crystal  space group  case  measured  functional  remark  result
BiSb3Te6  Cm  -  -  r2SCAN+SOC  The undoped crystal's own electrons and holes change the coefficient by 10 μV/K or more up to 10¹⁸ per cm³ at 300 K, up to 10¹⁹ at 600 K and up to 10²⁰ at 900 K, and the second set's often at heavier doping and lower temperature too. Those values hang on the gap, and on giving electrons and holes the same relaxation time. r2SCAN usually makes a gap too narrow. HSE06 gives these bands a gap of 0.12 eV  undoped carriers of each sign (300 K) 1e+18 per cm³; undoped carriers of each sign (600 K) 1.1e+19 per cm³; undoped carriers of each sign (900 K) 3.5e+19 per cm³
Ba₃Mn₂HfO₉  P6₃/mmc  calculated at 600 K  -  r2SCAN+U  -  cubic forces at classical thermal displacements percent of harmonic 19; four phonon percent of heat carrying phonons scattering 9; tunnelling percent of conductivity 17
BaAg₂SnSe₂S₂  C2  -  -  r2SCAN+rVV10 and r2SCAN  -  strongest infrared line 344 cm-1; strongest infrared line's intensity 300 km/mol; total infrared intensity 1570 km/mol; highest polar longitudinal frequency 361 cm-1
fluorite-type nickel disilicide  -  -  linear thermal expansion coefficient 12.06 10⁻⁶/K  r2SCAN  -  mean linear thermal expansion at 300 K 9.9 ppm/K; mean linear thermal expansion from 300 to 1000 K 11.1 ppm/K; fully quasi harmonic thermal expansion at 300 K 10.3 ppm/K; mean Gruneisen parameter at 300 K 1.72; thermal pressure at 300 K 4.7 MPa/K; zero point swelling 0.72 % of volume